1. organosilicate glass (SiCOH) with 25% of the bridging O atoms replaced by CH2 (Si32C16O48H32 supercell), reaction Si-O + H2S → Si-SH + H-O of one molecule with one Si-O bond, at one 1.62 Å bond picked for a low product, with the attacked Si bonded to 4 O, and the leaving O to 2 Si at an angle of 131° to the bond, with the molecule beside it, before it reacts: r2SCAN+rVV10 (remark: the glass is a bond-switching model) q_Bader(attacked Si) 3.27 e, atoms-in-molecules (AIM) net charge of the leaving oxygen -1.64 e, partial charge (Bader) on the molecule's S 0.02 e, QTAIM charge of the transferred H atom 0.01 e
2. reduced-density amorphous SiO2, reaction Si-O + NH3 → Si-NH2 + H-O of one molecule with one Si-O bond, at one 1.63 Å bond picked for a low transition state, with the attacked Si bonded to 4 O, and the leaving O to 2 Si at an angle of 125° to the bond, in the product: r2SCAN+rVV10 (remark: the glass is a bond-switching model) q_Bader(attacked Si) 3.22 e, atoms-in-molecules (AIM) net charge of the leaving oxygen -1.53 e, partial charge (Bader) on the molecule's N -1.62 e, QTAIM charge of the transferred H atom 0.66 e
3. amorphous Si40O70 cell representing SiOₓ at x = 1.75, reaction Si-O + H2 → Si-H + H-O of one molecule with one Si-O bond, at one 1.65 Å bond picked for a low transition state, with the attacked Si bonded to 2 O and 2 Si, and the leaving O to 2 Si at an angle of 146° to the bond, at the transition state: r2SCAN+rVV10 (remark: the glass is a bond-switching model) q_Bader(attacked Si) 1.96 e, atoms-in-molecules (AIM) net charge of the leaving oxygen -1.53 e, Bader charge on the attacking H atom of the molecule -0.56 e, QTAIM charge of the transferred H atom 0.55 e
4. amorphous hydrogenated silicon carbide (a-SiC:H) containing 42 at.% hydrogen (Si40C44H60 model), reaction Si-C + HCl → Si-Cl + H-C of one molecule with one Si-C bond, at one 1.92 Å bond picked as typical, with the attacked Si bonded to 4 C, and the leaving C to 2 H and 2 Si at angles of 103°, 109° and 120° to the bond, in the product: r2SCAN+rVV10 (remark: the glass is a bond-switching model) q_Bader(attacked Si) 2.68 e, atoms-in-molecules (AIM) net charge of the leaving carbon -0.59 e, partial charge (Bader) on the molecule's Cl -0.76 e, QTAIM charge of the transferred H atom -0.02 e
5. BPSG (Si28B6P4O75 model, Si:B:P = 14:3:2), reaction Si-O + H2S → Si-SH + H-O of one molecule with one Si-O bond, at one 1.62 Å bond picked as typical, with the attacked Si bonded to 4 O, and the leaving O to 2 Si at an angle of 136° to the bond, at the transition state: r2SCAN+rVV10 (remark: the glass is a bond-switching model) q_Bader(attacked Si) 3.16 e, atoms-in-molecules (AIM) net charge of the leaving oxygen -1.50 e, partial charge (Bader) on the molecule's S -0.70 e, QTAIM charge of the transferred H atom 0.42 e
6. H-containing amorphous SiOCN (11 at.% H, simulated as Si40O40N18C10H14), reaction Si-O + HCl → Si-Cl + H-O of one molecule with one Si-O bond, at one 1.63 Å bond picked for a low transition state and for a low product, with the attacked Si bonded to 4 O, and the leaving O to 2 Si at an angle of 144° to the bond, in the product: r2SCAN+rVV10 (remark: the glass is a bond-switching model) q_Bader(attacked Si) 3.19 e, atoms-in-molecules (AIM) net charge of the leaving oxygen -1.47 e, partial charge (Bader) on the molecule's Cl -0.77 e, QTAIM charge of the transferred H atom 0.65 e
7. a-SiOC (9 at.% C, H-free, Si42C10O64 supercell), reaction Si-O + H2S → Si-SH + H-O of one molecule with one Si-O bond, at one 1.68 Å bond picked for a low transition state, with the attacked Si bonded to 3 O and 1 C, and the leaving O to 2 Si at an angle of 125° to the bond, before the molecule comes: r2SCAN+rVV10 (remark: the glass is a bond-switching model) q_Bader(attacked Si) 3.14 e, atoms-in-molecules (AIM) net charge of the leaving oxygen -1.61 e